1. Ca2LaAlO5 in #99: DFT-r2SCAN volume 12.7 Å³/atom